DFT results

Formula & Space group & Functional & Result \\
\hline
Ca5Pt2Ag2 & Cmce & r2SCAN & Pt 5d orbital occupancy per atom 9.5; centre of gravity of the occupied Pt 5d states with respect to the Fermi energy -2.98 eV; Ag 4d orbital occupancy per atom 9.9; centre of gravity of the occupied Ag 4d states with respect to the Fermi energy -5.07 eV \\
Mg8InGa5 & I-4 & r2SCAN & Ga 4p orbital occupancy per atom 3.0; centre of gravity of the occupied Ga 4p states with respect to the Fermi energy -2.49 eV \\
CaNiPtGe$_2$ & I-4m2 & r2SCAN & Ni 3d orbital occupancy per atom 8.9; centre of gravity of the occupied Ni 3d states with respect to the Fermi energy -1.90 eV; Pt 5d orbital occupancy per atom 9.1; centre of gravity of the occupied Pt 5d states with respect to the Fermi energy -4.14 eV; Ge 4s orbital occupancy per atom 1.5; centre of gravity of the occupied Ge 4s states with respect to the Fermi energy -9.33 eV \\
YNiRhSi$_2$ & I-4m2 & r2SCAN & Y 4d orbital occupancy per atom 2.2; centre of gravity of the occupied Y 4d states with respect to the Fermi energy -2.95 eV; Ni 3d orbital occupancy per atom 8.8; centre of gravity of the occupied Ni 3d states with respect to the Fermi energy -2.54 eV; Rh 4d orbital occupancy per atom 8.4; centre of gravity of the occupied Rh 4d states with respect to the Fermi energy -3.53 eV \\
Y6NiRu5 & Cmmm & r2SCAN & Y 4d orbital occupancy per atom 2.1; centre of gravity of the occupied Y 4d states with respect to the Fermi energy -1.84 eV; Ni 3d orbital occupancy per atom 8.9; centre of gravity of the occupied Ni 3d states with respect to the Fermi energy -1.68 eV; Ru 4d orbital occupancy per atom 7.5; centre of gravity of the occupied Ru 4d states with respect to the Fermi energy -1.46 eV \\
Sr$_4$PtZn$_3$ & Pmm2 & r2SCAN & Pt 5d orbital occupancy per atom 9.5; centre of gravity of the occupied Pt 5d states with respect to the Fermi energy -2.98 eV; Zn 3d orbital occupancy per atom 10; centre of gravity of the occupied Zn 3d states with respect to the Fermi energy -7.38 eV \\
LaCuGe & P6$_3$/mmc & r2SCAN & La 5d orbital occupancy per atom 2.0; centre of gravity of the occupied La 5d states with respect to the Fermi energy -2.57 eV; La 4f orbital occupancy per atom 0.2; centre of gravity of the occupied La 4f states with respect to the Fermi energy -1.74 eV; Cu 3d orbital occupancy per atom 9.7; centre of gravity of the occupied Cu 3d states with respect to the Fermi energy -3.33 eV \\
TlTmS$_2$ & R-3m & r2SCAN+rVV10 & Tl 6s orbital occupancy per atom 1.9; centre of gravity of the occupied Tl 6s states with respect to the top of the valence band -4.67 eV; Tl 6p orbital occupancy per atom 0.9; Tm 5d orbital occupancy per atom 1.8; S 3p orbital occupancy per atom 4.7; centre of gravity of the occupied S 3p states with respect to the top of the valence band -2.70 eV \\
PbAc3Ga5O14 & P321 & r2SCAN & O 2p orbital occupancy per atom 4.9; centre of gravity of the occupied O 2p states with respect to the top of the valence band -1.65 eV \\
RuTeSe & Fdd2 & r2SCAN & Ru 4d orbital occupancy per atom 7.3; centre of gravity of the occupied Ru 4d states with respect to the top of the valence band -2.22 eV; Te 5s orbital occupancy per atom 1.7; centre of gravity of the occupied Te 5s states with respect to the top of the valence band -12.02 eV; Te 5p orbital occupancy per atom 3.9; centre of gravity of the occupied Te 5p states with respect to the top of the valence band -3.92 eV \\
C$_{21}$H$_{18}$O & P-1 & r2SCAN+rVV10 & C 2p orbital occupancy per atom 2.9; centre of gravity of the occupied C 2p states with respect to the top of the valence band -4.30 eV; H 1s orbital occupancy per atom 0.7; centre of gravity of the occupied H 1s states with respect to the top of the valence band -5.26 eV; O 2p orbital occupancy per atom 4.6; centre of gravity of the occupied O 2p states with respect to the top of the valence band -3.29 eV \\
pentaborane(11) & P2$_1$/c & r2SCAN+rVV10 & B 2p orbital occupancy per atom 2.4; centre of gravity of the occupied B 2p states with respect to the top of the valence band -2.93 eV; H 1s orbital occupancy per atom 0.9; centre of gravity of the occupied H 1s states with respect to the top of the valence band -3.38 eV \\
Ta3MnRu4 & Pmmm & r2SCAN & Ta 5d orbital occupancy per atom 3.8; centre of gravity of the occupied Ta 5d states with respect to the Fermi energy -3.84 eV; Mn 3d orbital occupancy per atom 5.5; centre of gravity of the occupied Mn 3d states with respect to the Fermi energy -3.17 eV; Ru 4d orbital occupancy per atom 7.4; centre of gravity of the occupied Ru 4d states with respect to the Fermi energy -3.51 eV \\
Sr$_2$YCu$_2$CrO$_8$ & P4/mmm & r2SCAN+U & O 2p orbital occupancy per atom 5.1; centre of gravity of the occupied O 2p states with respect to the top of the valence band -3.02 eV \\
Ca$_2$Au$_4$In$_3$ & Cmce & r2SCAN & Au 5d orbital occupancy per atom 9.7; centre of gravity of the occupied Au 5d states with respect to the Fermi energy -4.88 eV; In 5s orbital occupancy per atom 1.4; centre of gravity of the occupied In 5s states with respect to the Fermi energy -5.85 eV; In 5p orbital occupancy per atom 2.6; centre of gravity of the occupied In 5p states with respect to the Fermi energy -3.21 eV \\
MnI$_2$·2H$_2$O & C2/m & r2SCAN+U+rVV10 & I 5p orbital occupancy per atom 5.6; centre of gravity of the occupied I 5p states with respect to the top of the valence band -1.60 eV \\
C13H14Br2Ti & C2/c & r2SCAN+rVV10 & Ti 3d orbital occupancy per atom 2.6; C 2p orbital occupancy per atom 3.1; H 1s orbital occupancy per atom 0.7; centre of gravity of the occupied H 1s states with respect to the top of the valence band -5.63 eV; Br 4p orbital occupancy per atom 5.5; centre of gravity of the occupied Br 4p states with respect to the top of the valence band -1.79 eV \\
La$_4$Si$_2$O$_7$S$_3$ & I4$_1$/amd & r2SCAN & La 5d orbital occupancy per atom 1.4; centre of gravity of the occupied La 5d states with respect to the top of the valence band -3.33 eV; La 4f orbital occupancy per atom 0.2; centre of gravity of the occupied La 4f states with respect to the top of the valence band -2.26 eV; Si 3p orbital occupancy per atom 0.9; centre of gravity of the occupied Si 3p states with respect to the top of the valence band -5.68 eV \\
Ba$_2$CuZn$_4$Ga$_3$ & P-4m2 & r2SCAN & Ba 5p orbital occupancy per atom 6.0; centre of gravity of the occupied Ba 5p states with respect to the Fermi energy -13.37 eV; Cu 3d orbital occupancy per atom 9.8; centre of gravity of the occupied Cu 3d states with respect to the Fermi energy -2.84 eV; Zn 3d orbital occupancy per atom 10; centre of gravity of the occupied Zn 3d states with respect to the Fermi energy -7.30 eV \\
CaCuZn & Pmma & r2SCAN & Cu 3d orbital occupancy per atom 9.9; centre of gravity of the occupied Cu 3d states with respect to the Fermi energy -3.01 eV; Zn 3d orbital occupancy per atom 10; centre of gravity of the occupied Zn 3d states with respect to the Fermi energy -7.46 eV \\
KFe(SeO$_4$)$_2$ & C2/m & r2SCAN+U & K 3p orbital occupancy per atom 6.0; centre of gravity of the occupied K 3p states with respect to the top of the valence band -10.48 eV; Fe 3d orbital occupancy per atom 5.6; centre of gravity of the occupied Fe 3d states with respect to the top of the valence band -5.60 eV; Se 4p orbital occupancy per atom 1.4; centre of gravity of the occupied Se 4p states with respect to the top of the valence band -5.29 eV \\
La2CoInGa & P4/mmm & r2SCAN & Ga 4p orbital occupancy per atom 2.1; centre of gravity of the occupied Ga 4p states with respect to the Fermi energy -2.08 eV \\
CaHAt$_2$ & P-1 & r2SCAN+rVV10 & H 1s orbital occupancy per atom 1.0; centre of gravity of the occupied H 1s states with respect to the top of the valence band -4.98 eV; At 6p orbital occupancy per atom 5.6; centre of gravity of the occupied At 6p states with respect to the top of the valence band -1.11 eV \\
La$_2$YZrO & P4/mmm & r2SCAN+rVV10 & Zr 4d orbital occupancy per atom 2.8; centre of gravity of the occupied Zr 4d states with respect to the Fermi energy -0.92 eV; O 2p orbital occupancy per atom 4.8; centre of gravity of the occupied O 2p states with respect to the Fermi energy -5.25 eV \\
WFe$_4$Pt$_5$ & P4/mmm & r2SCAN & W 5d orbital occupancy per atom 4.9; centre of gravity of the occupied W 5d states with respect to the Fermi energy -3.37 eV; Fe 3d orbital occupancy per atom 6.5; centre of gravity of the occupied Fe 3d states with respect to the Fermi energy -3.30 eV; Pt 5d orbital occupancy per atom 9.0; centre of gravity of the occupied Pt 5d states with respect to the Fermi energy -4.01 eV \\
Ca4Ag2ZnIn & R-3m & r2SCAN & In 5p orbital occupancy per atom 3.5; centre of gravity of the occupied In 5p states with respect to the Fermi energy -1.20 eV \\
Mn$_3$GeN & I4/mcm & r2SCAN & N 2p orbital occupancy per atom 4.4; centre of gravity of the occupied N 2p states with respect to the Fermi energy -5.94 eV \\
BaNi$_3$V$_2$O$_8$(OH)$_2$ & R-3m & r2SCAN+U & O 2p orbital occupancy per atom 5.0; centre of gravity of the occupied O 2p states with respect to the top of the valence band -3.20 eV; H 1s orbital occupancy per atom 0.3; centre of gravity of the occupied H 1s states with respect to the top of the valence band -7.15 eV \\
RbNaMoS$_4$ & P2$_1$/m & r2SCAN+rVV10 & Rb 4p orbital occupancy per atom 6.0; centre of gravity of the occupied Rb 4p states with respect to the top of the valence band -9.88 eV; Mo 4d orbital occupancy per atom 4.9; S 3p orbital occupancy per atom 4.6; centre of gravity of the occupied S 3p states with respect to the top of the valence band -1.77 eV \\
TlCrO$_4$Br & C2/m & r2SCAN & Tl 6s orbital occupancy per atom 0.8; centre of gravity of the occupied Tl 6s states with respect to the top of the valence band -5.85 eV; Tl 6p orbital occupancy per atom 0.7; centre of gravity of the occupied Tl 6p states with respect to the top of the valence band -3.41 eV; Cr 3d orbital occupancy per atom 3.9; centre of gravity of the occupied Cr 3d states with respect to the top of the valence band -3.90 eV \\
HfNiAl & P-62m & r2SCAN & Hf 5d orbital occupancy per atom 3.1; centre of gravity of the occupied Hf 5d states with respect to the Fermi energy -2.58 eV; Ni 3d orbital occupancy per atom 8.8; centre of gravity of the occupied Ni 3d states with respect to the Fermi energy -2.48 eV; Al 3p orbital occupancy per atom 2.5; centre of gravity of the occupied Al 3p states with respect to the Fermi energy -3.22 eV \\
C$_8$H$_9$NO$_2$S & P-1 & r2SCAN+rVV10 & N 2p orbital occupancy per atom 3.9; centre of gravity of the occupied N 2p states with respect to the top of the valence band -7.90 eV; S 3p orbital occupancy per atom 3.9; centre of gravity of the occupied S 3p states with respect to the top of the valence band -2.79 eV \\